Simulation summary

[PBE0-D3(BJ)] gas-phase reaction SeMe(hmds) → SeMe + hmds, hmds: bis(trimethylsilyl)amido: reactant Se-N distance to the leaving group = 1.864 Å, total Wiberg-Mayer bond order to the dissociating ligand = 0.94, relaxed force constant of the bond that breaks = 297 N/m, Bader charge of the leaving ligand in the reactant = -0.34 e, ΔE_elec for dissociation into unrelaxed fragments = 288 kJ/mol
[r2SCAN meta-GGA] a-InGaZnO (In:Ga:Zn = 2:1:2), Ga atom (bonded to 4 O; 3.51 Å from the defect) at an O vacancy (charge 0; the missing O was bonded to 3 In and 1 Ga; nearest metals Ga at 1.6 Å, In at 1.9 Å, In at 2.4 Å, In at 2.4 Å and Ga at 3.5 Å) (remark: not checked against measurements; a learned potential made the glass; with the core hole its sign may differ): initial-state Ga 1s core-level binding energy shift relative to the Ga average in the defect-free film = -0.12 eV, change in the atom's initial-state Ga 1s binding energy on introducing the defect = 0.02 eV
[B2GP-PLYP-D3(BJ)//ωB97X-D3(BJ)] gas-phase dissociation Mo(EtCp)2H2 → Mo(EtCp)H2 + EtCp (remark: not checked against measurements): bond dissociation energy (BDE) at 0 K = 5.50 eV
[r2SCAN-D4//ωB97X-D3(BJ)] gaseous ClF, name: chlorine monofluoride (remark: not checked against measurements): vertical ionization energy = 12.49 eV, adiabatic IP = 12.39 eV, vertical EA = 0.60 eV, adiabatic EA = 2.67 eV, vertical detachment energy of the anion = 4.37 eV
[PBEsol on r2SCAN geometries] silicon carbide (SiC) (space group F-43m), oxygen on a carbon site at a coherent twin boundary (CTB) on (111), rotation twin, q = 0 (remark: not checked against measurements; the charge may not stay on the guest; a lower structure may be missing): E_seg at the site nearest the fault plane, negative for binding = 0.633 eV, ΔE_seg (most favorable site near the fault, negative = segregation favored) = 0.091 eV
[rev-vdW-DF2//r2SCAN+rVV10] otherwise adsorbate-free Si(001)-(2×1), reaction F* + H* → HF(g) (recombinative desorption) at neighbouring atoms of two dimers in one row (Ge-F and Ge-H), 2.36 nm² surface cell (remark: not checked against measurements; a state with two lone dangling bonds may have a lower, spin-polarized form): overall reaction energy, products separated = 1.02 eV, reaction energy with products still adsorbed = 0.76 eV, desorption energy of the gaseous product = 0.26 eV
[RPBE//rev-vdW-DF2] AlH(Me-amd)* decomposition to AlH* and Me-amd* over Al/Rh-terminated RhAl(110), Me-amd: N,N'-dimethylacetamidinate (remark: a much lower path may exist; DFT didn't follow the whole path): energy barrier for the surface reaction from the adsorbed initial state = 2.73 eV
[rev-vdW-DF2] bare α-Al2O3(0001), ordered monolayer of the thiol C11H25NS (R-SH → RS* + H*, R = 11-aminoundecyl, H* on a surface anion), 5.11 molecules per nm², 1 per cell (remark: not checked against measurements): monolayer formation energy per molecule from the uncoated substrate and the vapor (negative values favorable) = -2.33 eV, reaction energy per unit area relative to the uncoated surface and gas-phase molecules (negative = favorable) = -11.9 eV/nm²
[HSE06-D3//r2SCAN+rVV10] MeSO3H adsorbed on Si(100)-(2×1), with one OH and one H on each dimer, and every OH on the same side of the row, coverage 0.85 per nm², reacted: split into CH4SO2 (unbound) and O (on Si), 1 S-O bond opened (remark: not checked against measurements; other products may be lower): energy of reactive adsorption from the gas phase, negative for exothermic adsorption = -2.38 eV
[r2SCAN+rVV10] F/NH-terminated a-Si3N4 (4.3 F/nm², 4.3 NH/nm²), etch step (*N)3SiF + HCl(g) → (*N)2SiClF + *NH (HCl breaking the Si-N back bond), Si site with initial bond lengths Si-F 1.58 Å and Si-N 1.73, 1.77, 1.80 Å, breaking the 1.77 Å bond, 1.16 nm² cell (remark: one patch of a glass that a learned potential made; one site of one small amorphous model; the saddle covers only a later part of the step; the surface is metastable, as it has a lower form; so low a frequency is only rough): lower-bound value of the transition structure's imaginary frequency = 111 cm⁻¹
[rev-vdW-DF2] reaction Al(CH3CH(CH2)CH3)(Cp)* → Al(Cp)* + CH3CH(CH2)CH3* on Al-terminated Al3Ti(110) (remark: this method puts whole depositions too far uphill): reaction energy E_rxn, non-interacting separate adsorbates = 0.06 eV
[HSE06 hybrid DFT] N vacancy near the interface of SiO2 on polar Al0.25Ga0.75N surfaces, 1.3 Å into the Al0.25Ga0.75N from interface 1, the metal face, (0001), of Al0.25Ga0.75N against SiO2, total charge +1, reaction: the N vacancy + H2 → 2 H on its cations (remark: one path at one site in one model; not checked against measurements): Ea (forward) = 1.19 eV, reverse activation energy = 1.64 eV, reaction energy = -0.45 eV
[PBEsol + Boltzmann transport with a constant mean free path] LaNiGa2 (space group Cmmm), at the r2SCAN equilibrium geometry, lattice constants ordered a < c < b (remark: the same calculation in r2SCAN missed its lab check; so anisotropic that a polycrystal's value can lie far from the mean): Hall carrier concentration nH at 295 K (from the magnitude of the mean RH) = 6.44 ×10²² cm⁻³, Hall mobility per nm of mean free path at 295 K = 0.728 cm²/Vs
[r2SCAN+rVV10] α-quartz SiO2(0001) after exchange of 3.5 O/nm² for F at a F:O ratio of 2:1, starting from the bare siloxane termination, 1.44 nm² surface cell (remark: a rebuilt layer, which a real surface needn't reach): ΔE_vac vs. the unmodified surface (referenced to the potential deep in the slab) = 0.54 eV
[r2SCAN+rVV10//rev-vdW-DF2] Rh(CH2CHCH2)3 adsorbed on Si-terminated MnP-type RhSi(011) (axes b < a < c) (remark: the same calculation in rev-vdW-DF2 missed its lab check on binding energies): adsorption free energy in the harmonic approximation at 200 °C and 10 Pa = -0.14 eV, adsorption free energy in the harmonic approximation at 300 °C and 10 Pa = 0.15 eV, adsorption free energy in the harmonic approximation at 400 °C and 10 Pa = 0.43 eV
[transition-state theory on rev-vdW-DF2//r2SCAN+rVV10 (no better than guessing on published processes)] bare Cu(111) against SiOCH (modelled by methylated amorphous SiO2 with 2.8 Si-CH3 and 1.4 OH per nm²), initial uptake of HfCl4 after the inhibitor acetic acid (100 Pa; a full layer wherever it stays), precursor pressure of 10 Pa (remark: this method missed its lab check on sticking probabilities; first steps on ideal surfaces, not a film's selectivity; one patch of a glass that a learned potential made; the limits are for a further step that takes 1 s or no time; the slab may have a lower form; this approach missed its lab check on selectivity; uptake on Cu(111) is rough): lower limit of log10 r_uptake(Cu(111)) − log10 r_uptake(SiOCH) at 350 °C = -4.3, log10(uptake rate on Cu(111) / uptake rate on SiOCH) at 350 °C, upper limit = 6.7
[PBE0-D3(BJ)//ωB97X-D3(BJ)] abstraction reaction SiCl4 + CH3 → SiCl3 + CH3Cl in the gas phase (remark: the same calculation in ωB97M-V missed its lab check on activation energies): Δ‡H at 298 K (doublet PES, referenced to separated reactants) = 109.0 kJ/mol
[r2SCAN meta-GGA] a-InGaZnO (In:Ga:Zn = 4:2:3), O atom (bonded to 1 Ga and 2 Zn; to 1 Ga and 3 Zn without the defect; 3.33 Å from the defect) at an O vacancy (charge +2; the missing O was bonded to 1 In, 2 Ga and 1 Zn; nearest metals In at 2.2 Å, Ga at 2.2 Å, Ga at 2.4 Å, Zn at 3.1 Å and Ga at 3.2 Å) (remark: not checked against measurements; a learned potential made the glass; the structure isn't a minimum in HSE06; without the cell's charged background, about 0.2 eV higher per unit of positive charge; with the core hole its sign may differ): initial-state O 1s core-level binding energy shift relative to the O average in the defect-free film = -0.05 eV, change in the atom's initial-state O 1s binding energy on introducing the defect = -0.30 eV
[r2SCAN ΔSCF on r2SCAN+rVV10 geometries] clean NiAl(110) surface, surface Al atom (bonded to 6 Ni and 2 Al, and to Cl of the adsorbate; 0.2 Å above the adsorbate-free surface's top heavy atom; one of 2 alike) beside intact adsorbed MoO2Cl2, surface concentration Γ = 1.08 nm⁻² (remark: its lab check passed, but had no case like this): XPS chemical shift of Al 2p3/2 from the substrate component = 0.45 eV, Al 2p3/2 initial-state shift vs. the substrate line = 0.55 eV, final-state (screening) contribution to the Al 2p3/2 binding energy shift from the substrate line = -0.10 eV
[DFT-LDA] wurtzite Al0.83Sc0.17N with Y on 8.33% of the cation sites, stress-free, one quasi-random Al36Sc8Y4N48 cell: open-circuit LA velocity along c, vL^D = 8.84 km s⁻¹
[HSE06 hybrid DFT] gallium(III) arsenide (GaAs), Na_i center, q = +1: direction-independent on-site spring constant k of sodium = 6.0 eV/Å²
[r2SCAN meta-GGA] beta-Ga2O3 (C2/m) containing 3.2×10²¹ chlorine atoms per cubic centimeter in place of 5.56% of its oxygen atoms, periodic array of neutral dopants, site beside 3 Ga (1 of them tetrahedral), at the undoped r2SCAN lattice, no spin-orbit coupling (remark: not checked against measurements): Fermi level position above the conduction band edge of the undoped host in the rigid-band approximation (RBA) at the same electron count = 1.895 eV, rigid-band DOS at EF of the host at the same n-type carrier concentration = 3.6e+21 per eV per cm³
[r2SCAN meta-GGA] indium(III) phosphide (InP) (space group P6_3mc), IDB* inversion domain boundary on (10-10) (remark: not checked against measurements): planar fault energy = 176 mJ/m²
[optB88-vdW//rev-vdW-DF2] (CH3)3CNH2(ads) → (CH3)3CNH(ads) + H(ads) on the W(110) surface (remark: not checked against measurements): reaction energy E_rxn, non-interacting separate adsorbates = -0.81 eV